Q: What does DFT (PBE) give for Li$_{5}$OBr$_{3}$ (space group No. 123)?
A: The V/N is 17.2 Å^3/atom.

Task: estimate the r2SCAN meta-GGA result for Y$_{5}$FeSb$_{3}$ (space group No. 193).
Answer: mass density 6.25 g/cm3, energy relative to competing phases 155 meV/atom, cohesion energy 4.47 eV atom⁻¹ and density of states at the Fermi level 0.58 per eV per atom

Task: estimate the r2SCAN+rVV10 result for MnCoPt$_{2}$ (space group No. 123).
Answer: V/N 13.9 Å^3/atom

Q: What does r2SCAN+U give for Ca₂CdWO₆ (space group P3̄1c, No. 163)?
A: The V/N is 14.1 Å^3/atom.

Q: What does PBE+U give for hematite (diiron trioxide)?
A: The mass density is 5.07 g/cm3.
In the lab, it shows a density of 5.24 g/cm³ (hexagonal).

Task: estimate the r2SCAN+U result for MnZrF$_{6}$ (manganese hexafluorozirconate) (space group No. 148).
Answer: V/N 16.4 Å^3/atom

Task: estimate the r2SCAN+D4 result for SiH$_{4}$ (silicon tetrahydride) (space group No. 14).
Answer: V/N 12.6 Å^3/atom

Task: estimate the r2SCAN+U result for breathing pyrochlore LiInCr$_{4}$O$_{8}$ (remark: the magnetic order is undecided).
Answer: maximum on-site magnetic moment 2.42 μB, saturation magnetisation μ_0M_s 0.00 T and FM stabilisation energy against the most favourable competing order -15 meV per magnetic atom